Simulation summary

With CHGNet 0.3.0 (machine-learned potential), we obtain for HfSn3O8 (space group Cmmm, no. 65) (under an applied pressure of 4.5 GPa) a volume per atom of 11 Å^3/atom.
With SevenNet-0 (machine-learned potential), we obtain for L12 Fe3Pt a lowest ω_opt(Γ) (< 0 if imaginary) of 78.23 1/cm.
Calculations on Li3Ru3PdO8 (space group R-3m, no. 166) with SCAN (remark: doubtful: the run may have ended in a false, metastable or unconverged electronic or spin state) yield an electronic DOS in a window of about ±0.4 eV centered on the Fermi energy of 0.692 states/eV per atom and a highest spin moment of any atom of 0.000 μB.
With DFT (PBEsol), we obtain for In5GaNAs5 (space group Cm, no. 8) (uniaxial [001] strain of -1.5%) a longest N–neighbour distance in the first coordination sphere of 1.978 Å and a ⟨ε_⊥⟩ of 0.507 %.
With DFT (PBE), we obtain for LiAlZr2O6 (space group Pmm2, no. 25) an electron effective mass m* of 0.55 m0.
With PET-MAD-S 1.6 (machine-learned potential), we obtain for In2AlNAs2 (space group Imm2, no. 44) an incompressibility of 82 GPa.
Calculations on PbBi5 (space group P-62m, no. 189) (under an applied pressure of 1.5 GPa) with DFT (PBEsol) yield a calculated energy gap of 0.0 eV.
Calculations on In2ScAlO6 (space group P-6m2, no. 187) with MACE-MPA-0 (machine-learned potential) yield a volume per atom of 12 Å^3/atom.
Calculations on SnSi2O6 (space group C222) with DFT (PBE) yield a volume per atom of 17 Å^3/atom.
Calculations on a freestanding sheet of Ge2SSe (biaxial strain ε_∥ = +1%) with DFT (PBE) yield an electron affinity χ of 3.3 eV.
Calculations on MgTi4O8 (space group R-3m, no. 166) (under biaxial strain of -1.6% in the (0001) plane) with MACE-MPA-0 (machine-learned potential) yield an E(ε) − E(0) of 5.802 meV/atom and a mean in-plane stress σ_∥ (positive = tensile) of -5.069 GPa.
With DFT (PBEsol), we obtain for Mn2PCl (space group P3m1, no. 156) (treated as non-magnetic) an electronic DOS in a window of about ±0.2 eV centered on the Fermi energy of 0.952 states/eV per atom and a mean Fermi velocity ⟨v_F⟩ of 1.921 10⁵ m/s.